Calculated properties

## baddeleyite-type hafnium oxide, O vacancy neighboring H in an interstitial position
r²SCAN results
remark: the atom fills the vacancy
binding energy (positive if they attract) (v_O(0) + H_i(+1) → v_O–H_i(+1)): 3.01 eV